Computed values

1. CdPbSSe (11-20) (No. 160), film thickness 4.1 Å: MACE-MPA-0+D3(BJ) (machine-learned potential) surface energy 0.36 J/m²
2. half-Heusler TiCoSb (F-43m), (110) surface, 10.4 Å film: PET-OMat-S (machine-learned potential) surface energy 1.73 J/m²
3. CaF2 (Fm-3m), (111) surface, 9.4 Å film: DFT (PBEsol) (remark: doubtful: it includes the strain energy of another functional's geometry) surface energy 0.43 J/m²; vs expt.: surface energy 0.45 J/m² ((111) face, 298 K)
4. ReSi4Ta (100) (No. 12), film thickness 7.9 Å: DFT (PBE) surface energy 1.97 J/m²
5. HfO4Sn (110) (No. 141), film thickness 9.6 Å: r2SCAN meta-GGA surface energy 1.13 J/m²
6. AgAlCu (100) (No. 44), film thickness 4.5 Å: PET-MAD-S 1.6 (machine-learned potential) (remark: doubtful) surface energy 1.45 J/m²
7. MnP-type iridium monosilicide (100) (No. 62), film thickness 8.3 Å: DFT (PBEsol) surface energy 2.85 J/m²
8. AlGa4P5 (100) (No. 119), film thickness 3.9 Å: PBE+D3(BJ) (remark: doubtful: it includes the strain energy of another functional's geometry) surface energy 0.88 J/m²
9. titanium monoaluminide (11-20) (No. 187), film thickness 10.0 Å: MACE-MPA-0 (machine-learned potential) surface energy 1.56 J/m²
10. yttrium monoaluminate (11-20) (No. 167), film thickness 10.6 Å: DFT (PBE) surface energy 1.22 J/m²
11. Si4TaW (100) (No. 12), film thickness 16.0 Å: MACE-MPA-0 (machine-learned potential) surface energy 1.96 J/m²
12. AsGaInN (11-20) (No. 156), film thickness 5.6 Å: r2SCAN meta-GGA (remark: doubtful: it includes the strain energy of another functional's geometry) surface energy 0.16 J/m²
13. Co2MnNi (110) (No. 25), film thickness 8.2 Å: DFT (PBE) surface energy 1.99 J/m²
14. rocksalt aluminium nitride (110), film thickness 8.6 Å: DFT (PBE) surface energy 3.27 J/m²
15. Al3Ga2 (010) (No. 12), film thickness 10.3 Å: DFT (PBE) surface energy 0.76 J/m²
16. NaCl-type indium(II) selenide (110), film thickness 8.4 Å: DFT (PBE) surface energy 0.21 J/m²
17. LiNa2Te3 (100) (No. 63), film thickness 14.1 Å: PET-MAD-S 1.6 (machine-learned potential) surface energy 0.34 J/m²
18. AlAs4In4P (11-20) (No. 160), film thickness 6.4 Å: PBE+D3 (remark: doubtful: it includes the strain energy of another functional's geometry) surface energy 0.72 J/m²
19. B1 zinc(II) oxide (001), film thickness 14.9 Å: PET-OMAD-S (machine-learned potential) surface energy 0.68 J/m²
20. Cd2SSe (11-20) (No. 156), film thickness 6.4 Å: PET-OMAD-S (machine-learned potential) surface energy 0.35 J/m²
21. rocksalt zirconium mononitride (110), film thickness 11.2 Å: DFT (PBEsol) surface energy 2.89 J/m²
22. wolfram (111) (No. 229), film thickness 3.6 Å: DFT (PBEsol) surface energy 3.89 J/m²; vs expt.: W (Im-3m): mean surface energy 2.9 J/m² (crystal-vapor)
23. Si4TiV (010) (No. 38), film thickness 6.9 Å: PET-OMat-S (machine-learned potential) surface energy 1.83 J/m²
24. C2GaV (11-20) (No. 160), film thickness 8.2 Å: DFT (PBEsol) surface energy 2.00 J/m²